DFT results

When intermetallic VIr3 in Pm-3m is calculated with TM, the electronic density of states near the Fermi level (within about 0.2 eV) is 0.519 states/eV per atom and the mean Fermi velocity ⟨v_F⟩ is 4.865 10⁵ m/s.
We ran MACE-MPA-0 (machine-learned potential) on IrLaSiO in P4/nmm and found that its volume per atom is 16.9 Å^3/atom.
When Zn3Mg2S3Te2 in R3m (+2% uniaxial strain along [1-100]) is calculated with PBEsol, the lowest ω_opt(Γ) (< 0 if imaginary) is 26.94 cm^-1.
We ran LC-ωPBE on the cadmium zinc selenide Cd4ZnSe5 in I-4m2 and found that its computed E_g^dir is 6.236 eV, its polycrystalline shear modulus in the Voigt-Reuss-Hill approximation is 20.46 GPa, its Young's modulus E in the Hill approximation is 55.44 GPa, its single-crystal elastic constant C11 is 95.95 GPa, its single-crystal elastic constant C12 is 37.39 GPa and its single-crystal elastic constant C13 is 55.71 GPa.